Calculated properties

[rev-vdW-DF2//r2SCAN+rVV10] otherwise H-saturated Ge(001)(2×1), reaction C2H2(g) → C2H2* (addition to dangling bonds; one C atom bonds to each site) at the two atoms of one dimer (bare Ge and bare Ge), in-plane supercell area 2.56 nm² (remark: r2SCAN+rVV10 missed its lab check on barriers): activation barrier (from the adsorbed state) = 0.21 eV, transition-state energy (relative to the separated reactants) = -0.21 eV, reverse barrier = 1.54 eV